r²SCAN run on Ba2Zn3Ga [Fmmm, No. 69] finished: Bader volume averaged over Ba sites = 30.2 Å3, Bader volume averaged over Zn sites = 26.8 Å3, Bader volume averaged over Ga sites = 30.9 Å3
r²SCAN run on Zr2Te [Pnma, No. 62] finished: elastic constant C44 = 64.2 GPa, elastic constant C55 = 51.5 GPa, elastic constant C66 = 72.3 GPa
r²SCAN run on HeZn6O6 [Pm-3, No. 200] finished: theoretical minimum direct energy gap = 1.75 eV
r²SCAN run on SrNiGaGe2 [I-4m2, No. 119] finished: Sr 4d partial density of states at the Fermi level per eV per Sr atom = 0.28, Ni 3d partial density of states at the Fermi level per eV per Ni atom = 0.52, Ga 4s partial density of states at the Fermi level per eV per Ga atom = 0.057, Ga 4p partial density of states at the Fermi level per eV per Ga atom = 0.087, Ge 4s partial density of states at the Fermi level per eV per Ge atom = 0.035, Ge 4p partial density of states at the Fermi level per eV per Ge atom = 0.22
r²SCAN+rVV10 run on Mn(NH2)2F2 [C2/m, No. 12] finished: electron effective mass along [010] = 1.0 m_e, electron effective mass along a direction 7° from [100] = 16 m_e, electron m* at 7° relative to the a–b plane normal = 33 m_e
r²SCAN run on Ta4GaP [P4/mcc, No. 124] finished: DOS(E_F) = 0.48 per eV per atom
r²SCAN run on FePt4 [I4/m, No. 87] finished: V/N = 14.8 A^3/atom
r²SCAN run on CaPd2Au3 [P6/mmm, No. 191] finished: calcium electric field gradient (V_zz) = 3.01 ×10²¹ V/m², asymmetry parameter of the electric field gradient at Ca = 0.00, magnitude of the Ca quadrupole coupling constant = 2.97 MHz, highest-frequency Ca NQR line = 0.637 MHz, palladium electric field gradient (V_zz) = -5.34 ×10²¹ V/m², asymmetry parameter of the electric field gradient at Pd = 0.00